Calculated properties

[DFT (r2SCAN)] AuCuInSn3 in P3m1: lattice constant a = 4.391 Å, lattice constant c = 16.82 Å